Simulation summary

compound & space group & functional & result \\
\hline
La$_2$Pd$_4$AgZn$_3$ & #115 & r2SCAN meta-GGA & La 5d projected DOS at the Fermi level (states/eV per La atom) 0.91; La 4f projected DOS at the Fermi level (states/eV per La atom) 0.091; Pd 4d projected DOS at the Fermi level (states/eV per Pd atom) 0.15; Ag 4d projected DOS at the Fermi level (states/eV per Ag atom) 0.045; Zn 3d projected DOS at the Fermi level (states/eV per Zn atom) 0.009 \\
Sr$_2$Cu$_3$AgSn$_4$ & #115 & r2SCAN meta-GGA & real part of the relative permittivity at 633 nm -7.9; Im(ε) at 633 nm 8.1 \\